DFT results

When Mo0.72Ni0.28 metallic glass is calculated with r²SCAN (remark: a learned potential made the glass), the harmonic phonon specific heat at 100 K is 0.179 J/(g K), the harmonic phonon specific heat at 150 K is 0.230 J/(g K), the harmonic phonon specific heat at 200 K is 0.254 J/(g K), the harmonic phonon specific heat at 250 K is 0.266 J/(g K), the harmonic phonon specific heat at 300 K is 0.274 J/(g K) and the harmonic phonon specific heat at 400 K is 0.281 J/(g K).